* Ga$_2$Pt$_4$Sr (P4$_2$/mnm): HISS density of states N(E) averaged over approximately E$_F$ ± 0.4 eV 0.300 states/eV per atom
* AuAsTe, (010) film, film thickness ~8 Å, plane indexed on the ordered lattice: HSE03 work function Φ 4.58 eV
* Al$_3$Pt$_4$MgCa$_2$ (P$\bar{4}$m2): vdW-DF2 density of states N(E) averaged over approximately E$_F$ ± 0.4 eV 0.455 states/eV per atom
* TaWN2 (Cmc21), (110) surface, 8.1 Å film: r²SCAN work function Φ 3.79 eV
* Zr$_2$Hf$_3$Se$_7$Te$_3$ (P3m1), $\mathrm{I_{Se}}$ (site 6 of 7), 1-in-21 replacement: MS-B86bl (remark: doubtful: it includes the strain energy of another functional's geometry) substitution energy 0.85 eV
* W$_2$NbS$_3$Te$_2$Se (Cm): HSE06+D3(BJ) (remark: doubtful: it includes the strain energy of another functional's geometry) mixing energy relative to NbW$_2$S$_3$Te$_3$ and NbW$_2$S$_3$Se$_3$ in the Cm structure 2.725 meV/atom
* HfCu$_2$Se$_3$ (P$\bar{1}$), $\mathrm{Cl_{Se}}$ (next to 3 Cu and 3 Hf), 1-in-12 replacement: r2SCAN+rVV10 substitution energy 0.79 eV
* Zn$_3$Cd$_2$Te$_5$ (Cm), $\mathrm{Cu_{Cd}}$ (site 2 of 2), 1-in-6 replacement: r²SCAN unit-cell edge length a 14.68 Å, cell parameter along the b axis 4.381 Å, unit-cell edge length c 10.81 Å, avg. dopant–NN distance (4 neighbors) 2.586 Å, ΔV/V (per-atom volumes) -2.347 %
* AlCuMg$_{14}$ (P$\bar{6}$m2), neutral $\mathrm{V_{Mg}}$ (next to 2 Al and 10 Mg), supercell size: 48 atoms: r2SCAN+D3(BJ) density of states N(E) averaged over approximately E$_F$ ± 0.4 eV 0.328 states/eV per atom
* La6PAs5 (C2/m), (010) surface, 6.5 Å film: PBEsol work function Φ 3.40 eV
* RuK$_2$O$_2$F$_4$ (C2/m), $\mathrm{Cl_{O}}$, 1-in-8 replacement: HSE06 (remark: doubtful: differences from other cells or methods may come from unequal k-meshes, smearings or other settings) maximum spin magnetic moment on a single atom 1.476 μB
* MoZrS$_2$Te$_2$ (Cm), $\mathrm{Ta_{Zr}}$, 16.7% Ta doping: rev-vdW-DF2 density of states N(E) averaged over approximately E$_F$ ± 0.4 eV 0.631 states/eV per atom
* Zn$_2$HgS$_3$(11$\bar{2}$0) slab (P3m1), 7.8 Å thick film: PET-OMat-S+D3(BJ) (machine-learned potential) surface energy per unit area 0.49 J/m2
* AgRbS$_3$, (001) film, thickness: approx. 10 Å, indexing: ordered cell, substitution: O for outermost S: sX-LDA calculated energy band gap 1.63 eV
* Ta$_2$TiB$_4$ (Immm), $\mathrm{W_{Ta}}$, 1-in-10 replacement: SOGGA (remark: doubtful: it includes the strain energy of another functional's geometry) substitution energy 0.74 eV
* Zn$_3$Au$_3$Ca(0001) slab (P6$_3$/m), 6.3 Å thick film: HSE12 (remark: doubtful) density of states N(E) averaged over approximately E$_F$ ± 0.2 eV 0.280 states/eV per atom
* Ga$_4$In$_2$As$_5$Sb (Pm), $\mathrm{Si_{Ga}}$ (site 1 of 4), 1-in-8 replacement: HSE06 (remark: doubtful: it includes the strain energy of another functional's geometry) substitution energy 1.61 eV
* Ni$_2$Ge (P6$_3$/mmc), $\mathrm{Pd_{Ge}}$, 1-in-12 replacement: PBEsol density of states N(E) averaged over approximately E$_F$ ± 0.4 eV 0.634 states/eV per atom
* MgZrZn2 (Fm-3m): HSEsol density of states N(E) averaged over approximately E$_F$ ± 0.2 eV 0.281 states/eV per atom, ⟨v$_F$⟩ 6.274 10⁵ m/s
* Cd$_5$S$_4$Se (I$\bar{4}$): PBEsol V/N 25.3 A^3/atom
* Zr3C2O (C2/m): r2SCAN+rVV10 density of states N(E) averaged over approximately E$_F$ ± 0.4 eV 0.254 states/eV per atom
* Y$_2$S$_3$ (Pnma), $\mathrm{As_{S}}$ (5-fold site), 4.17% As doping: PBEsol net spin magnetization integrated over the cell 1 μB, maximum spin magnetic moment on a single atom 0.376 μB
* SnBi$_2$FeO$_6$(010) slab (P2$_1$/c), 12.0 Å thick film: HSE06 electron affinity 2.90 eV
* AgSr$_2$O$_2$Br(11$\bar{2}$0) slab (R$\bar{3}$m), 6.0 Å thick film: r2SCAN+D3(BJ) ionization potential (IP) 3.89 eV